Simulation summary

Q: What does ωB97M-V//ωB97X-D3(BJ) give for the gas-phase ligand-exchange reaction TiBr4 + TiCl4 → TiBr3Cl + TiBrCl3 (remark: not checked against measurements)?
A: The 298 K reaction enthalpy is 0.1 kJ/mol, the reaction Gibbs free energy (T = 100 °C, p = 1 bar) is -9.2 kJ/mol, the reaction Gibbs free energy (T = 200 °C, p = 1 bar) is -11.8 kJ/mol, the reaction Gibbs free energy (T = 300 °C, p = 1 bar) is -14.4 kJ/mol and the reaction Gibbs free energy (T = 400 °C, p = 1 bar) is -17.0 kJ/mol.